Ga1 Mn2 Ru1 (P4/mmm, #123) | MS-B86bl (remark: not the ground state) | formation energy from the elements: -0.12 eV per atom
Ca2 O6 W1 Zn1 (R3, #146) | DFT (PBEsol) | elastic constant C33: 147.1 GPa | elastic constant C44: 46.17 GPa | polycrystalline Poisson's ratio ν (Hill average): 0.325 | longitudinal sound speed in the polycrystalline material: 5.757 km/s | S-wave velocity of the polycrystalline material: 2.933 km/s | Debye temperature (elastic): 429.1 K